DFT results

At the DFT (r2SCAN) level, Sc3C in R-3m shows a density of 3.05 g/cm³, an energy above competing phases of 78 meV/atom, a cohesive energy of 5.28 eV/atom and a states at Fermi level of 0.72 per eV per atom.